Simulation summary

monoclinic PtNb2Se6 (No. 12), 2D sheet, 1 layer by BEEF-vdW -> vacuum work function 5.36 eV
tetragonal Ta2Ru3Al (No. 123), (101) slab, 11.8 Å film by DFT (r2SCAN) -> vacuum work function 3.71 eV
trigonal NiCu5 (No. 164), (11-20) slab, 3.8 Å film by DFT (r2SCAN) -> vacuum work function 4.44 eV
monoclinic V2Se3 (No. 11), (010) slab, 11.4 Å film by DFT (r2SCAN) -> vacuum work function 5.04 eV
Rh3Co7 (Amm2), (110) surface, 7.8 Å film by DFT (LDA) -> vacuum work function 4.58 eV
HfMnIr2 (Fm-3m), (110) surface, 4.4 Å film by DFT (PBEsol) -> vacuum work function 4.22 eV
CaBe2Ge2-type CeNi2As2, (100) slab, 6.3 Å film by DFT (PBEsol) -> vacuum work function 4.03 eV
tetragonal Ca2Ag (No. 139), (100) slab, 9.2 Å film by DFT (r2SCAN) -> vacuum work function 3.12 eV
MoCoGa (I4mm), (100) surface, 11.0 Å film by DFT (r2SCAN) -> vacuum work function 3.84 eV
trigonal Ag2AuIn (No. 156), (11-20) slab, 7.5 Å film by DFT (PBEsol) -> vacuum work function 4.33 eV
hexagonal Co5Cu (No. 187), (11-20) slab, 3.7 Å film by HISS (remark: doubtful: the run may have ended in a false, metastable or unconverged electronic or spin state) -> vacuum work function 4.12 eV
monoclinic SrNi2In2 (No. 12), (001) slab, 9.6 Å film by DFT (PBEsol) -> vacuum work function 4.03 eV
Au4Cu2Zn3 (C2/m), (010) surface, 5.7 Å film by hybrid DFT (HSE06) -> vacuum work function 4.46 eV
ScAgSn (P63mc), (10-10) surface, 11.8 Å film by DFT (r2SCAN) -> vacuum work function 4.55 eV
TiIn, (001) slab, about 10 Å thick ({10-10} on the underlying hexagonal axes), with Ga for the outermost In by SOGGA -> vacuum work function 4.59 eV
orthorhombic LiO2 (No. 61), (100) slab, 7.7 Å film by DFT (LDA) -> vacuum work function 5.67 eV
LaIrGeN, (100) film, about 10 Å thick (on the ordered crystal's own axes), with Ru for the outermost Ir by DFT (PBEsol) -> vacuum work function 3.58 eV
rhombohedral MgAg3Ga3 (No. 166), (11-20) slab, 8.3 Å film by DFT (PBEsol) -> vacuum work function 4.19 eV
tetragonal MgScZr (No. 129), (001) slab, 13.4 Å film by TASK -> vacuum work function 2.59 eV
La2PdGa10, (101) slab, about 13 Å thick (on the ordered crystal's own axes), with In for the outermost Ga by DFT (r2SCAN) -> vacuum work function 4.00 eV
monoclinic Ca3Al2Ge4 (No. 12), (110) slab, 15.4 Å film by DFT (PBEsol) -> vacuum work function 3.40 eV
rhombohedral Ni3Ge2 (No. 166), (0001) slab, 12.2 Å film by TASK -> vacuum work function 4.47 eV
MgAg3, (0001) slab, about 7 Å thick, with Cd for the outermost Ag by DFT (r2SCAN) (remark: doubtful) -> vacuum work function 4.07 eV
MgY2Sc (P4mm), (110) surface, 7.4 Å film by r2SCAN+D3(BJ)-ATM -> vacuum work function 3.10 eV